Simulation summary

Crystal, Space group, System, Method, Average lateral strain [%]
Cu2AsBr, "P3m1, trigonal", -1.5% [11-20] uniaxial strain, PBEsol, 0.606
Ru4Ge3C, R3, +1% uniaxial strain along [0001], PBE, -0.219